crystal; space group; case; method; defect formation energy [eV]
monoclinic ZrMgGe2O7; C2; neutral O vacancy defect (site 3 of 4), 33-atom cell, μ_i = μ_i(pure element); MACE-MPA-0 (machine-learned potential); 3.38